DFT results

SrLaCuSe3 (strontium lanthanum copper selenide) (Pnma) by DFT-r2SCAN → shear modulus G 30 GPa, E 75 GPa
BaLa2PtO5 (barium lanthanum platinum oxide) (P4/mbm) by r2SCAN+rVV10 → shear modulus G 53 GPa, E 139 GPa